Computed values

MACE-MPA-0 (machine-learned potential) gives Co substituting for Fe in FePd5Sb in P4/mmm (1 in 4) a substitution energy of 0.68 eV.
HSE gives Cl replacing C (Cl_C) (site 2 of 2) in HfNb2Ti3C6 in C2/m (1-in-18 replacement) (remark: doubtful: it includes the strain energy of another functional's geometry) a substitution energy of 1.60 eV.
PET-OMat-S (machine-learned potential) gives Ta substituting for Nb in Cs2NbBr2I4 in I4/mmm (1 in 4) a substitution energy of 0.03 eV.
DFT-LDA predicts that Zr replacing Mg (Zr_Mg) in spinel dimagnesium silicate (1-in-8 replacement) (remark: doubtful: it includes the strain energy of another functional's geometry) has a substitution energy of 3.08 eV.